DFT results

| Compound | System | Theory | Remark | ω_harm [cm⁻¹] | Harmonic frequency ω of the deuterated analog (D for H) [cm⁻¹] |
|---|---|---|---|---|---|
| SiO2(101) (α-cristobalite, 4.9 single silanols/nm²) | band of the bend of OH bonded to Si (the higher in wavenumber of 2 such; one mode per cell) at the reacting site after the step Hf-O-H* + InMe3 → Hf-O-InMe2* + CH4 (earlier: HfCl4 binds at O-H and loses Cl as HCl, then H2O replaces the grafted group's Cl with OH, releasing HCl (three times)), slab model with a cell area of 1.6 nm² | r²SCAN+rVV10 | such values missed their lab check in r2SCAN+rVV10; the product may have lower forms | 1069 | 788 |